DFT results

When orthorhombic perovskite TaNaO$_3$ (space group Pnma) is calculated with r²SCAN, the vibrational free energy (50 K) is 60 meV/atom, the vibrational free energy (100 K) is 59 meV/atom, the vibrational free energy (200 K) is 48 meV/atom, the vibrational free energy (298 K) is 29 meV/atom, the vibrational free energy (600 K) is -66 meV/atom and the vibrational free energy (1000 K) is -248 meV/atom.

When SnAg$_2$GeS$_4$ (space group Pmn2$_1$) is calculated with r²SCAN, the band edge's slope at 300 K (valence edge at a fixed lattice) is 0.33 meV/K, the band edge's zero point shift (valence edge at a fixed lattice) is 54 meV and the band edge's shift at 300 K (valence edge at a fixed lattice) is 131 meV.